Simulation summary

r2SCAN meta-GGA run on Cs₂Sn₂BrCl₅ (space group I4/mmm) finished: E_f = -1.59 eV per atom
DFT-LDA run on Ni6SbSe2 (space group I4mm) finished: E_f = -0.22 eV per atom
DFT (PBEsol) run on Mn₃PO₇ (space group R3m) finished: E_f = -1.77 eV per atom
DFT (PBE) run on TaW (space group I4₁/amd) finished: E_f = -0.06 eV per atom
vdW-DF-cx run on HfMo₃Te₈ (space group Pm) (remark: doubtful: it includes the strain energy of another functional's geometry) finished: E_f = -0.30 eV per atom
DFT (PBEsol) run on Re2SSe3 (space group P3m1) (remark: doubtful: it includes the strain energy of another functional's geometry) finished: E_f = -0.19 eV per atom
BLYP run on ordered SnS₁.₄Se₀.₆ (space group P3m1) (remark: doubtful: it includes the strain energy of another functional's geometry) finished: E_f = -0.20 eV per atom
rSCAN run on HfTiGe₂Si₂ (space group C2) (remark: doubtful: it includes the strain energy of another functional's geometry) finished: E_f = -0.42 eV per atom